First-principles data

Crystal & Space group & Theory & Volume [Å³ per atom] \\
\hline
B4 P3 Sb1 & P3m1 & r²SCAN & 13 \\